DFT results

Crystal	Space group	Case	observed	Method	net magnetic moment μ [Bohr magnetons per atom]
molybdenum iodide MoI3	C2/m, monoclinic	-	-	rVV10	0.00
silver iron vanadium sulfide Ag2FeVS4	Amm2, orthorhombic	in the unit cell of Ag2FeSnS4	-	TM	0.13
Ni2Co3Pd	P-6m2	-1% biaxial strain in the (11-20) plane	-	optB88-vdW	1.12
FeAgNi intermetallic	I4mm, tetragonal	in the unit cell of FeRhNi	-	MN15-L	1.22
LuCo2	I41/amd	-	-	DFT-HSE06	0.67
CuAu-I-type MnPd	-	under biaxial strain of +0.5% in the (001) plane	-	DFT-HSE06	0.00
calcium cobalt oxide CaCo2O6	P-31m, trigonal	-	-	TM	0.44
Zr2Ta2CoIrSi4	C222	-	-	DFT-PBEsol	0.10
cerium lithium germanide CeLiGe	P6_3/mmc, hexagonal	-	-	HISS	0.34
full-Heusler TiCo2Si	-	-	saturation moment per atom 0.49 μB (L2_1)	WC	0.50
zinc nickel oxide Zn5NiO6	C2/m, monoclinic	[100], [010] shear strain component = +4.5%	-	DFT-r2SCAN	0.17
cobalt gallium selenide CoGa2Se4	I-42m, tetragonal	under biaxial strain of -1.5% in the (001) plane	-	TASK	0.00